Calculated properties

Task: estimate the HISS+SOC result for Ba₂Sb (space group Fm3̄m).
Answer: lowest zone-centre optic mode frequency (negative when imaginary) 79.91 cm⁻¹

Task: estimate the DFT-PBEsol result for Hf3SnO8 (space group I-42m).
Answer: lowest zone-centre optic mode frequency (negative when imaginary) 54.25 cm⁻¹

Task: estimate the rVV10 result for Hf₂S₂Se₄Sn (space group P3m1) (+1.5% biaxial strain in the (0001) plane).
Answer: lowest zone-centre optic mode frequency (negative when imaginary) 17.53 cm⁻¹

Q: What does DFT-r2SCAN give for Ga₂In₃P₂Sb₃ (space group R3m) (+0.5% uniaxial strain along [0001])?
A: The lowest zone-centre optic mode frequency (negative when imaginary) is 29.20 cm⁻¹.

Task: estimate the r²SCAN+D3(BJ) result for BiF₆O₂P (space group P1̄) (on the lattice of SbPO2F6).
Answer: lowest zone-centre optic mode frequency (negative when imaginary) 31.87 cm⁻¹

Task: estimate the PET-OMat-S (machine-learned potential) result for Ba2SrWO6 (space group Fm-3m).
Answer: lowest zone-centre optic mode frequency (negative when imaginary) -126.9 cm⁻¹

Task: estimate the PET-OMAD-S (machine-learned potential) result for F₂Mg₄O₃ (space group C2/m).
Answer: lowest zone-centre optic mode frequency (negative when imaginary) 191.9 cm⁻¹, direction-averaged lattice contribution to the thermal conductivity at room temperature 11.26 W/m·K and mean phonon thermal conductivity κph at room temperature, excluding phonon-isotope scattering 11.49 W/m·K

Task: estimate the SevenNet-l3i5 (machine-learned potential) result for Al₂BaHg₂Mg (space group P3̄m1).
Answer: lowest zone-centre optic mode frequency (negative when imaginary) 42.25 cm⁻¹